ZrTi2Pt3Si3 (P3m1), biaxially strained by +2% in the (0001) plane | DFT (PBEsol) | calculated smallest direct gap: 1.356 eV
RbN3 (R-3m) | evGW0@r2SCAN | calculated smallest direct gap: 7.455 eV
C13H11Br2N2Sb (Cm), P = 2 GPa | hybrid DFT (HSE06) | calculated smallest direct gap: 2.981 eV
C6H10S2 (P2_1/c), biaxially strained by +0.75% in the (001) plane | HSE06+D3 | calculated smallest direct gap: 4.764 eV | hole mass (harmonic mean over directions): 1.514 m_e
BaTeCl (C2/m) | DFT (LDA) | calculated smallest direct gap: 1.509 eV
stannite-type Cu2ZnSiTe4 | evGW0@r2SCAN | calculated smallest direct gap: 0.955 eV; vs lab value: band gap 1.47 eV (tetragonal)
PbGe2SeTe2 (Immm) | TM | calculated smallest direct gap: 0.466 eV
Sb6TeO12 (R-3) | hybrid DFT (HSE06) | calculated smallest direct gap: 4.100 eV